An O atom (neighbours In at 2.07 Å (which has 5 O), In at 2.11 Å (5 O), In at 2.18 Å (6 O)) in amorphous InGaZnO4 (defect-free, quenched sample 2, 1 eV broadening, energy scale calibrated to ZnO's measured peak) was studied in r2SCAN with half a core hole (remark: such values missed their lab check; a learned potential made the glass), where its E_onset (O K-edge, σ = 0.25 Mb) equals 531.15 eV, its centroid energy of the O K-edge absorption spectrum between 528 and 548 eV equals 538.37 eV, its E_peak (O K-edge XAS, peak 1 of 4) equals 533.2 eV, its O K-edge XAS peak position (peak 2 of 4) equals 535.2 eV, its E_peak (O K-edge absorption, peak 3 of 4) equals 538.8 eV and its 4th peak energy in O K-XANES (of 4 peaks) equals 543.4 eV.